First-principles data

| formula | symmetry | system | theory | solution energy of Au on the Ta site [eV] | solution energy of Au on the Ta site at saturation [eV] | relaxation volume of Au on the Ta site [Å3] |
|---|---|---|---|---|---|---|
| θ-TaN | P-6m2 | dilute Au solute | DFT (r2SCAN) | 4.46 | 4.46 | 3.5 |